Calculated properties

Formula, Space group, Case, Method, Volume [Å³ per atom]
ZrNbCN, P4/mmm, +0.5% biaxial strain in the (001) plane, GGA-PBE, 12